Computed values

H2_ads → 2 H_ads on Ru(0001) (C2H5 precoverage = 3.9 nm⁻²), supercell area of 1.02 nm²
functional: optB88-vdW//rev-vdW-DF2
remark: the same calculation in rev-vdW-DF2 missed its lab check on clean surfaces' barriers; any barrier to entering the layer is left out
transition-state energy referenced to the vapour-phase reactant: -0.23 eV

reaction MoHCp(CO)3* → MoH(CO)3* + (Cp)* on Mo(110) precovered with 9.1 NH per nm², supercell area of 1.75 nm²
functional: r²SCAN+rVV10//rev-vdW-DF2
remark: the same calculation in rev-vdW-DF2 missed its lab check on clean surfaces' barriers; the layer has a lower arrangement that the search missed; the barrier may be far too high, as the path may not begin at the reactant's lowest pose; only an estimate, as no saddle converged
transition-state energy referenced to the vapour-phase reactant: -1.53 eV

surface step Rh(acac)(CO)2* → Rh(CO)2* + acac* on the rhodium (211) surface predosed with 5.6 Al per nm², 1.78 nm² cell, acac: acetylacetonate
functional: rev-vdW-DF2
remark: this method missed its lab check on clean surfaces' barriers; the barrier may be too high, as the path starts above the reactants' lowest state; further bonds break past the saddle
transition-state energy referenced to the vapour-phase reactant: -3.77 eV